First-principles data

O1 Te5 Zn6 (space group P31m)
functional: DFT-PBEsol
shear modulus (Hill average): 24.63 GPa
Young's modulus (Hill average): 64.74 GPa
highest zone-centre vibration of the computed cell: 420.8 cm⁻¹
energy of mixing from ZnO and ZnTe in the P63mc structure: 79.43 meV/atom
Poisson's ratio (Hill average): 0.314
longitudinal speed of sound in a polycrystal: 3.913 km/s

Ba2RuAlO6 (space group Fm-3m), +4.5% shear strain between [110] and [001]
functional: rev-vdW-DF2
remark: not the ground state
density of states within about 0.2 eV of the Fermi level: 0.249 states/eV per atom
spin polarisation near the Fermi level: 45.00 %
largest spin moment on one atom: 1.707 μB

S2 Se4 Sn1 Zr2 (space group P3m1), -1.2% uniaxial strain parallel to [11$\bar{2}$0]
functional: HSE06+D3(BJ)
calculated smallest direct gap: 1.516 eV
energy relative to the unstrained cell: 1.349 meV/atom
uniaxial stress, positive in tension: -1.536 GPa

Al1 In6 P7 (space group R3m)
functional: DFT-HSE06
calculated band gap: 1.61 eV

Ag3 Pd1 Zr4 (space group P4/mmm)
functional: MACE-MPA-0 (machine-learned potential)
energy of formation: -0.16 eV per atom

Ga3AlP2As2 (space group Fmm2)
functional: DFT-r2SCAN
lattice constant a: 7.865 Å
lattice constant b: 7.867 Å
lattice constant c: 11.13 Å
density: 4.320 g/cm³
mean distance to the nearest neighbour: 2.395 Å
shortest distance from Ga to its first shell of neighbours: 2.381 Å

antiperovskite Ni$_3$CuN
functional: DFT-r2SCAN
remark: doubtful; without LO-TO splitting
top optical phonon: 559 cm⁻¹

Al2 Nb1 Pt1 (space group P4/mmm), +1.5% uniaxial strain parallel to [001]
functional: DFT-r2SCAN
remark: without LO-TO splitting
top optical phonon: 341 cm⁻¹

Ag2Al2Se3Te (space group C2), -2% biaxial strain in the (001) plane
functional: DFT-PBEsol
remark: without LO-TO splitting
top optical phonon: 358 cm⁻¹

O7 Si2 Sr1 Ti1 (space group Cmcm)
functional: DFT-PBEsol
energy of formation: -3.03 eV per atom

Ba2 Lu1 O6 Sb1 (space group Fm$\bar{3}$m)
functional: r2SCAN+D3(BJ)
lowest optical phonon at the zone centre (negative if imaginary): 69.39 cm⁻¹
mean electronic relative permittivity: 4.026
long-wavelength refractive index (mean over directions): 2.006
birefringence (extraordinary less ordinary index): 0.000

F10 Hg1 In2 Zn1 (space group P$\bar{1}$)
functional: DFT-HSE06
remark: doubtful: the cell and its end members may not have kept one structure
energy of mixing from ZnInF5 and HgInF5 in the C2/c structure: 10.03 meV/atom